Calculated properties

tetragonal Ag5Au4 [No. 139], (110) surface, 12.2 Å film by PBEsol → work function 4.81 eV
1T-SSeTi, freestanding sheet, 2 layers by LDA (remark: doubtful) → work function 5.74 eV